First-principles data

r²SCAN gives an O atom (bonded to 1 In and 3 Ga; 2.46 Å from the defect) at an O vacancy (charge 0; the missing O was bonded to 1 In and 2 Ga; nearest metals Ga at 1.5 Å, Ga at 1.6 Å, In at 2.3 Å, In at 3.5 Å and Ga at 3.6 Å) in a-In-Ga-O (cation ratio In:Ga = 1:1) (remark: such values missed their lab check; a learned potential made the glass; includes a lasting rearrangement of the glass) a ¹⁷O quadrupole coupling C_Q (eQV_zz/h) of 3.00 MHz and an electric-field-gradient (EFG) asymmetry η of 0.43.
r2SCAN+rVV10 gives SiCl4 adsorbed on hydroxylated monoclinic ZrO2(-111), with 2.3 terminal OH, 2.3 bridging OH and 2.3 H2O per nm² (coverage 0.75 per nm², intact) (remark: at best metastable, as a reacted form is lower in r2SCAN+rVV10; a bond of the surface opens) a shortest Cl-Zr bond length between adsorbate and surface of 2.65 Å, a shortest Si-O bond length between adsorbate and surface of 1.77 Å, a shortest hydrogen bond donated by surface O-H groups, H···Cl distance of 2.03 Å and a largest Δd(Si-Cl) on adsorption of 0.291 Å.
HISS gives the P_{O} defect in alpha-Al2O3 (R-3c, No. 167) (net spin 0 μB at charge +3 and 1 μB at charge +2, in a metastable form at charge +3) (remark: it has rearranged away from the named sites; one charge is never the lowest (negative U); such barriers missed their lab check, and real ones can be far lower) a classical electron-capture energy barrier from the crossing of the configuration-coordinate curves, initial charge +3 of 1.96 eV, an electron capture barrier from Marcus theory (initial charge state +3) of 0.70 eV, a classical barrier for hole capture at charge state +2 (configuration-coordinate diagram) of 0.29 eV and a Marcus hole-capture barrier, q = +2 of 0.11 eV.
RPBE gives a single Zr adatom on Mo(110) (remark: the same calculation in r2SCAN+rVV10 missed its lab check on barriers) an activation energy for adatom hopping along the easiest direction of 0.272 eV.